Crystal & Space group & Theory & Mean distance between the iron site and the 6 closest atoms [Å] \\
\hline
monoclinic FeSe2 & C2/m, no. 12 & DFT-r2SCAN & 2.381 \\
monoclinic Na2ScFeO4 & P2/m, no. 10 & DFT-r2SCAN & 2.078 \\
Mg2Al2FeS6 & C2/m & DFT-r2SCAN & 2.506 \\
monoclinic FeWS2Se2 & C2/m, no. 12 & r2SCAN+rVV10 & 2.454 \\